* Ta3Nb7 (space group C2/m), +0.5% biaxial strain in the (010) plane: r2SCAN density of states within about 0.2 eV of the Fermi level 1.359 states/eV per atom, energy relative to the unstrained cell 0.563 meV/atom, mean in-plane stress, positive in tension 0.966 GPa